r²SCAN predicts that the (100) surface of ordered Sc0.6Al0.4N (space group No. 12) (13.2-Å-thick slab) has an electron affinity of 2.87 eV.

GGA-PBE predicts that the (0001) surface of beta-Si3N4 (5.8-Å-thick slab) has an electron affinity of 3.85 eV. Measurements on Si3N4 (amorphous) find an electron affinity of 2 eV.

GGA-PBEsol predicts that the (110) surface of Pb2SeTe (space group P4mm) (12.7 Å film) has an electron affinity of 3.94 eV.

GGA-PBEsol predicts that the (001) surface of B1 ZnO (14.9-Å-thick slab) has an electron affinity of 4.36 eV. When ZnO (P63mc) is measured, the electron affinity is 4.3 eV (quoted as conduction band energy).

HSE predicts that a film, in (001) orientation, of PbTe (~10 Å thick) has an electron affinity of 3.52 eV.

r2SCAN+rVV10 gives a 2D sheet of GaTe (space group No. 160) (N = 2 layers) (remark: doubtful) an electron affinity of 3.99 eV.

PBE0@PBE gives a sheet of HfSSe (space group Cm) (2 layers) an electron affinity of 4.46 eV.

PBE+D3 predicts that the (11-20) surface of In2S3 (space group No. 148) (9.7-Å-thick slab) has an electron affinity of 5.04 eV.

GGA-PBE gives the (100) surface of ordered Hf0.5Zr0.5O2 (space group No. 59) (3.6-Å-thick slab) an electron affinity of 2.60 eV.

HSE06@PBE predicts that the (100) surface of monoclinic InGaO3 (space group C2/m) (12.7 Å film) has an electron affinity of 4.56 eV.

GGA-PBEsol gives the (100) surface of InAl2As2Sb (space group No. 44) (6.3-Å-thick slab) an electron affinity of 4.86 eV.

GGA-PBE predicts that a sheet of Sn3S4Se2 (remark: doubtful) has an electron affinity of 5.24 eV.

rev-vdW-DF2 predicts that a 2D sheet of ordered WSe0.5Te1.5 (space group No. 12) (1 ML) (remark: doubtful) has an electron affinity of 3.64 eV.

GGA-PBE gives the (110) surface of Pb3SSeTe (space group No. 107) (9.3-Å-thick slab) an electron affinity of 3.66 eV.

HSE gives the (11-20) surface of Li2ClI (space group R-3m) (8.0 Å film) an electron affinity of 1.82 eV.

rSCAN gives a 2D sheet of WSSe (space group No. 160) (N = 2 layers) (remark: doubtful) an electron affinity of 3.39 eV.